Computed values

At the DFT (r2SCAN) level, PtU2S4 (space group No. 43) shows a mean Pt Bader volume of 21.1 Å3, a mean U Bader volume of 18.7 Å3 and a mean S Bader volume of 22.8 Å3. According to r2SCAN+U, MgFeCr4O8 (space group Cm) has a mean Mg Bader volume of 5.2 Å3, a mean Fe Bader volume of 11.5 Å3, a mean Cr Bader volume of 7.7 Å3 and a mean O Bader volume of 12.4 Å3. At the r2SCAN+U level, Sr2CoIrO6 (space group No. 2) shows a mean Sr Bader volume of 15.6 Å3, a mean Co Bader volume of 8.5 Å3, a mean Ir Bader volume of 10.3 Å3 and a mean O Bader volume of 12.2 Å3. At the DFT (r2SCAN) level, MoRh6Ga (space group P4/mmm) shows a mean Mo Bader volume of 12.2 Å3, a mean Rh Bader volume of 14.7 Å3 and a mean Ga Bader volume of 11.2 Å3. According to DFT (r2SCAN), EuMgPd (space group No. 62) has a mean Eu Bader volume of 22.1 Å3, a mean Mg Bader volume of 9.2 Å3 and a mean Pd Bader volume of 39.0 Å3. At the DFT (r2SCAN) level, Ba2PdZn4Ga3 (space group No. 115) shows a mean Ba Bader volume of 25.9 Å3, a mean Pd Bader volume of 23.1 Å3, a mean Zn Bader volume of 18.8 Å3 and a mean Ga Bader volume of 22.3 Å3. According to DFT (r2SCAN), β-Na2U2O7 has a mean Na Bader volume of 9.0 Å3, a mean U Bader volume of 14.6 Å3 and a mean O Bader volume of 16.2 Å3. According to r2SCAN+rVV10, ScTlPo2 (space group No. 166) has a mean Sc Bader volume of 12.8 Å3, a mean Tl Bader volume of 32.0 Å3 and a mean Po Bader volume of 44.1 Å3. According to DFT (r2SCAN), BaLaNi10 (space group No. 47) has a mean Ba Bader volume of 21.4 Å3, a mean La Bader volume of 19.1 Å3 and a mean Ni Bader volume of 13.2 Å3. At the DFT (r2SCAN) level, Ti4VB6 (space group No. 65) shows a mean Ti Bader volume of 9.6 Å3, a mean V Bader volume of 8.7 Å3 and a mean B Bader volume of 10.0 Å3. At the DFT (r2SCAN) level, TiTaSi2Sb2 (space group No. 99) shows a mean Ti Bader volume of 10.5 Å3, a mean Ta Bader volume of 15.2 Å3, a mean Si Bader volume of 17.0 Å3 and a mean Sb Bader volume of 24.2 Å3. At the DFT (r2SCAN) level, Th2Re2Si2C (space group No. 12) shows a mean Th Bader volume of 21.6 Å3, a mean Re Bader volume of 20.0 Å3, a mean Si Bader volume of 17.3 Å3 and a mean C Bader volume of 12.0 Å3. At the r2SCAN+U level, Ba4Y2Fe2O11 (space group No. 26) shows a mean Ba Bader volume of 23.6 Å3, a mean Y Bader volume of 12.1 Å3, a mean Fe Bader volume of 8.7 Å3 and a mean O Bader volume of 14.8 Å3. According to DFT (r2SCAN), BaMgAg2Zn (space group No. 44) has a mean Ba Bader volume of 28.0 Å3, a mean Mg Bader volume of 9.6 Å3, a mean Ag Bader volume of 29.8 Å3 and a mean Zn Bader volume of 26.2 Å3. At the DFT (r2SCAN) level, YZnIn6 (space group P4/mmm) shows a mean Y Bader volume of 17.9 Å3, a mean Zn Bader volume of 19.2 Å3 and a mean In Bader volume of 26.0 Å3. At the r2SCAN+rVV10 level, K3Ga2As2 (space group No. 71) shows a mean K Bader volume of 23.2 Å3, a mean Ga Bader volume of 24.6 Å3 and a mean As Bader volume of 42.0 Å3. At the r2SCAN+rVV10 level, CsEuBi (space group No. 129) shows a mean Cs Bader volume of 46.1 Å3, a mean Eu Bader volume of 26.7 Å3 and a mean Bi Bader volume of 66.9 Å3. At the r2SCAN+rVV10 level, FrEuCl3 (space group No. 127) shows a mean Fr Bader volume of 45.2 Å3, a mean Eu Bader volume of 19.8 Å3 and a mean Cl Bader volume of 35.9 Å3. At the DFT (r2SCAN) level, TiPdCuAu (space group No. 119) shows a mean Ti Bader volume of 9.7 Å3, a mean Pd Bader volume of 17.3 Å3, a mean Cu Bader volume of 12.4 Å3 and a mean Au Bader volume of 19.7 Å3. According to r2SCAN+U, MgMnInO4 (space group No. 91) has a mean Mg Bader volume of 5.5 Å3, a mean Mn Bader volume of 7.9 Å3, a mean In Bader volume of 11.4 Å3 and a mean O Bader volume of 14.5 Å3. According to r2SCAN+U, K2TlUCl6 (space group No. 12) has a mean K Bader volume of 23.3 Å3, a mean Tl Bader volume of 32.9 Å3, a mean U Bader volume of 21.8 Å3 and a mean Cl Bader volume of 37.7 Å3. At the DFT (r2SCAN) level, Rh5Zn2GeB2 (space group No. 127) shows a mean Rh Bader volume of 15.2 Å3, a mean Zn Bader volume of 11.0 Å3, a mean Ge Bader volume of 12.1 Å3 and a mean B Bader volume of 6.7 Å3. According to DFT (r2SCAN), Co3Ge2Si (space group No. 1) has a mean Co Bader volume of 10.9 Å3, a mean Ge Bader volume of 12.5 Å3 and a mean Si Bader volume of 11.2 Å3. According to DFT (r2SCAN), A15 Nb3Te has a mean Nb Bader volume of 16.6 Å3 and a mean Te Bader volume of 23.5 Å3. At the DFT (r2SCAN) level, Ba7Cu3 (space group No. 186) shows a mean Ba Bader volume of 43.8 Å3 and a mean Cu Bader volume of 44.7 Å3. According to DFT (r2SCAN), Ni9CuGe2 (space group P4/mmm) has a mean Ni Bader volume of 10.7 Å3, a mean Cu Bader volume of 10.6 Å3 and a mean Ge Bader volume of 12.3 Å3. According to DFT (r2SCAN), BaPdZn2Ga (space group No. 44) has a mean Ba Bader volume of 26.2 Å3, a mean Pd Bader volume of 23.3 Å3, a mean Zn Bader volume of 19.0 Å3 and a mean Ga Bader volume of 21.0 Å3. At the r2SCAN+rVV10 level, Cs2Ce2PaSe6 (space group No. 12) shows a mean Cs Bader volume of 39.5 Å3, a mean Ce Bader volume of 21.6 Å3, a mean Pa Bader volume of 21.6 Å3 and a mean Se Bader volume of 40.1 Å3. According to DFT (r2SCAN), Dy2RhSi3 (space group No. 194) has a mean Dy Bader volume of 16.2 Å3, a mean Rh Bader volume of 22.7 Å3 and a mean Si Bader volume of 19.4 Å3. At the DFT (r2SCAN) level, Ti4Mn2Ga5 (space group P2/m) shows a mean Ti Bader volume of 11.8 Å3, a mean Mn Bader volume of 15.7 Å3 and a mean Ga Bader volume of 18.5 Å3. According to DFT (r2SCAN), W2Rh3Ir3 (space group No. 6) has a mean W Bader volume of 12.5 Å3, a mean Rh Bader volume of 13.8 Å3 and a mean Ir Bader volume of 15.8 Å3. At the DFT (r2SCAN) level, Y2CoGe3 (space group No. 8) shows a mean Y Bader volume of 15.9 Å3, a mean Co Bader volume of 16.1 Å3 and a mean Ge Bader volume of 22.3 Å3.